First-principles data

According to r²SCAN, Cu at the Si site of the Σ3 (112) symmetric tilt grain boundary about [1-10] in fluorite CoSi2 (0.96 solute atoms per nm²) (remark: not checked against measurements) has an E_seg (best site, relative to the matching site in bulk CoSi2, negative if bound) of -1.20 eV.